GeSiO₄ [#216], keeping the SnSiO₄ lattice
functional: PBE
average electron effective mass: 0.35 mₑ